formula & space group & method & electron effective mass m* [m_0] \\
\hline
MgBe2ZnSe3S & Cm & DFT (PBEsol) & 0.29 \\
gallium tantalum niobium oxide Ga$_2$TaNbO$_8$ & Cmmm & DFT (PBEsol) & 0.62 \\